Computed values

formula  symmetry  system  experimental value  theory  remark  result
Ge₂SnSiO₈  P1  -  -  revPBE+D3(BJ)  -  average electron effective mass 0.60 m0
PdNiGeSi  Pmn2₁  (100) surface, 8.4 Å film  -  GGA-PBE  -  density of states within about 0.2 eV of the Fermi energy 0.458 states/eV per atom
Li₂CuO₂  Immm  (010) surface, 7.2 Å film  -  CHGNet 0.3.0 (machine-learned potential)  -  specific surface energy 0.50 J/m²
GeSc2Se2Te2  Imm2  (100) surface, 11.2 Å film  -  GGA-PBE  doubtful: it includes the strain energy of another functional's geometry  specific surface energy 0.11 J/m²
SiGe  Pmma  Ge_Si[0], under -1.2% of biaxial strain in the (100) plane ({110} on the underlying cubic axes), 32-atom cell, Si-rich  -  DFT-LDA  doubtful: it includes the strain energy of another functional's geometry  E_form -0.05 eV
MoReSe₄  Cm  sheet, 2 layers  -  GGA-PBE  -  E_vac − EF 4.11 eV
In₆P₅As  Cm  -  -  GGA-PBE  doubtful: it includes the strain energy of another functional's geometry  enthalpy of formation -0.25 eV/atom
In₂GaScAl₂N₆  Cm  -  -  rVV10  -  average electron effective mass 0.20 m0
B1 NbC  -  (110) surface, 11.0 Å film  NbC (Fm-3m): mean surface energy 2.35 J/m²  SevenNet-l3i5 (machine-learned potential)  -  specific surface energy 2.47 J/m²
rhombohedral Bi  R-3m  (10-11) surface, 11.3 Å film  Bi (phase not stated): mean surface energy 0.55 J/m² (523 K, approximate value)  DFT-LDA  -  specific surface energy 0.40 J/m²
WMoS2Se2  P-6m2  neutral Mo vacancy, 24-atom cell, from the pure elements  -  PET-OMat-S+D3(BJ) (machine-learned potential)  -  E_form 6.46 eV
Ba2OS  R-3m  (11-20) surface, 6.2 Å film  -  PBE+D3(BJ)  -  calculated smallest valence-to-conduction band gap at the same k-point 1.655 eV
WSSe  R3m  -  -  DFT-LDA  -  mean atomic volume 18.1 Å^3/atom
CdI2-type MgBr₂  -  Te_Br, under -0.5% of biaxial strain in the (0001) plane, 1 in 18  -  vdW-DF-cx  -  total magnetic moment per cell 1 μB; highest spin magnetic moment among all atomic sites 0.659 μB
WMo₂  Fmmm  (100) surface, 7.8 Å film  -  WC  -  density of states within about 0.2 eV of the Fermi energy 1.031 states/eV per atom
Sc2InGaN4  P4/mmm  (110) surface, 4.5 Å film  -  DFT-LDA  doubtful: it includes the strain energy of another functional's geometry  specific surface energy 1.18 J/m²